Simulation summary

Task: estimate the r2SCAN+U result for NiAs2O4 [P42/mbc].
Answer: shear modulus 30 GPa and Young's modulus 80 GPa

Task: estimate the r2SCAN+rVV10 result for Zr2CuSi2PSe [P4/nmm].
Answer: energy of formation -1.0 eV per atom

Task: estimate the r2SCAN+rVV10 result for TcB3O8 [P212121].
Answer: bulk modulus 9 GPa

Q: What does r2SCAN give for CsErO2 [P63/mmc]?
A: The density is 7.68 g/cm³ and the energy above competing phases is -22 meV/atom.

Task: estimate the HSE06 result for magnesite (MgCO3) [R-3c].
Answer: theoretical least direct gap 7.77 eV, density 3.00 g/cm³ and energy above competing phases -124 meV/atom
As measured, MgCO3 (R-3c) has a density of 2.96 g/cm³ (magnesite, specific gravity).

Task: estimate the r2SCAN+U result for the CuMoO4-III (010) surface [P-1] (on: cation).
Answer: adsorption energy of H2O on a metal or metalloid ion -0.65 eV, adsorption energy of NH3 on a metal or metalloid ion -0.78 eV and adsorption energy of H2O on a metal or metalloid ion less that of NH3 0.13 eV

Q: What does r2SCAN+U give for spinel Ni2GeO4?
A: The energy of formation is -1.6 eV per atom.

Q: What does r2SCAN give for Tm11Sb2Te20 [P2/m]?
A: The energy of formation is -1.4 eV per atom.

Task: estimate the HSE06 result for ThCuAsO [P4/nmm].
Answer: theoretical band gap 0.0 eV

Task: estimate the r2SCAN+rVV10 result for the tetragonal CaTiO3 (110) surface [I4/mcm].
Answer: surface energy 1.4 J/m²

Q: What does r2SCAN+rVV10 give for Li12HgCd5S12 [Cmm2]?
A: The shear modulus is 23 GPa and the Young's modulus is 60 GPa.

Q: What does HSE06 give for Cu2Mg7O9 [I4/mmm] (remark: the magnetic order is undecided)?
A: The net moment is 0.0 μB per atom.

Q: What does r2SCAN+D4 give for the AsPSe3 (102) surface [P21/c]?
A: The surface energy is 0.1 J/m².

Q: What does PBEsol give for the (105) surface of Ti5Ga2 [Imma]?
A: The surface energy is 2.1 J/m².

Q: What does r2SCAN+rVV10 give for Gd4Si3 [I-43d] (remark: the magnetic order is undecided)?
A: The net moment is 0.0 μB per atom.

Q: What does r2SCAN give for the CsTa2S4 (010) surface [Pmmn]?
A: The surface energy is 0.3 J/m².

Q: What does r2SCAN, against HSE06's band edges give for O-site N in LiPtRhO4 [P21/m]?
A: The dopant acceptor level above the valence-band top is 0.57 eV and the defect's deepest level, from the nearer band edge is 0.57 eV.

Task: estimate the r2SCAN+rVV10 result for Hg5Te4Se [R3m].
Answer: shear modulus 13 GPa and Young's modulus 35 GPa

Q: What does r2SCAN give for Al2SiO5 [C2/m]?
A: The bulk modulus is 178 GPa.
Measurements on Al2SiO5 (sillimanite, Pnma) find a bulk modulus of 171.4 GPa.

Q: What does r2SCAN give for Ta9S [P4/nmm]?
A: The shear modulus is 57 GPa and the Young's modulus is 145 GPa.

Task: estimate the r2SCANh result for Ti5Sn17Sb2O48 [C2].
Answer: volume 12 Å³ per atom

Q: What does r2SCAN give for La2O3 [R-3c]?
A: The shear modulus is 42 GPa and the Young's modulus is 110 GPa.

Task: estimate the PBEsol result for TiO2 [I4/m].
Answer: net moment 0.0 μB per atom

Q: What does PBEsol give for InS [Cm]?
A: The density is 4.64 g/cm³ and the energy above competing phases is 26 meV/atom.
As measured, InS (Pnnm) has a density of 5.18 g/cm³.